A surface Ru atom (bonded to 9 Ru, and to N of the adsorbate; 0.1 Å above the adsorbate-free surface's top heavy atom) beside intact adsorbed NMe3 on bare Ru(0001) surface (areal coverage of 0.99 per square nanometer) was studied in r2SCAN on r2SCAN+rVV10 geometries, where its ground-state Bader charge of Ru equals 0.09 e and its Q_Bader of Ru (final state, incl. core-hole charge) equals -0.19 e.